- yttrium indium telluride YInTe$_{2}$ (P2/m, no. 10): r2SCAN+rVV10 B/G ratio 2.10, longitudinal sound velocity v$_{L}$ 2.97 km s⁻¹, transverse speed of sound 1.60 km s⁻¹, v$_{m}$ 1.79 km s⁻¹, θ$_{Debye}$ 164 K, κ$_{ph}$,min 0.32 W/m·K
- Au2InGe (Pmmn): r2SCAN (remark: metallic, and in good metals electrons carry most of the heat) B/G ratio 4.21, longitudinal sound velocity v$_{L}$ 3.25 km s⁻¹, transverse speed of sound 1.38 km s⁻¹, v$_{m}$ 1.56 km s⁻¹, θ$_{Debye}$ 169 K, κ$_{ph}$,min 0.44 W/m·K